Calculated properties

Task: estimate the DFT (r2SCAN) result for Sc$_2$V$_3$Si$_4$ (space group Pnma).
Answer: shear modulus of elasticity 110 GPa and Young's modulus 266 GPa

Q: What does DFT (r2SCAN) give for Sc$_4$As$_3$Te (space group Cmmm)?
A: The surface energy of the most stable facet and termination is 0.43 J m-2 and the WF of the most easily formed facet in its most stable termination is 3.59 eV.

Q: What does HSEsol give for Ba2LuHfHO5 (space group P4/mmm)?
A: The V/N is 14.7 Å³/atom.

Task: estimate the DFT (r2SCAN) result for IrV$_2$O$_6$ (space group P4$_2$/mnm).
Answer: density ρ 7.18 g/cm^3, signed distance to the hull of all other phases (positive above) 31 meV per atom, cohesive energy (E$_{coh}$) 5.78 eV atom⁻¹ and N(E$_F$) 0.11 per eV per atom

Q: What does DFT (r2SCAN) give for Lu$_4$Sn$_3$O$_{12}$ (space group P$\bar{1}$)?
A: The density ρ is 8.65 g/cm^3, the signed distance to the hull of all other phases (positive above) is 8 meV per atom and the cohesive energy (E$_{coh}$) is 6.15 eV atom⁻¹.

Task: estimate the DFT (r2SCAN) result for KNb12C8Se8 (space group P-3m1).
Answer: theoretical energy band gap 0.00 eV

Task: estimate the r2SCAN+rVV10 result for the (105) surface of Ac$_3$P$_2$S (space group Immm).
Answer: WF 2.36 eV

Q: What does hybrid DFT (HSE06) give for Rh$_6$In$_3$SbS$_4$ (space group P2/m)?
A: The V/N is 17.6 Å³/atom.

Q: What does DFT (r2SCAN) give for the (210) surface of KLaTeO$_5$ (space group Pnma)?
A: The surface energy is 0.56 J m-2.

Task: estimate the DFT (r2SCAN) result for ScAlSF$_4$ (space group P4/mmm).
Answer: density ρ 3.00 g/cm^3, signed distance to the hull of all other phases (positive above) 40 meV per atom and cohesive energy (E$_{coh}$) 5.52 eV atom⁻¹

Task: estimate the DFT (r2SCAN) result for the (11$\bar{1}$) surface of PdThSe$_2$ (space group P2$_1$/c).
Answer: surface energy 0.62 J m-2

Q: What does r2SCAN+rVV10 give for Ac$_4$Ga$_2$PN$_5$ (space group C2/c)?
A: The density ρ is 8.41 g/cm^3, the signed distance to the hull of all other phases (positive above) is 122 meV per atom and the cohesive energy (E$_{coh}$) is 5.22 eV atom⁻¹.